Computed values

r²SCAN run on Co impurity in the Σ17 (410)/[001] symmetrical tilt grain boundary of fcc Cu, substitutional at the most compressed Cu site, one solute per 0.79 nm² (remark: this method missed its lab check) finished: segregation energy from a substitutional site in bulk Cu (negative if bound) = 0.10 eV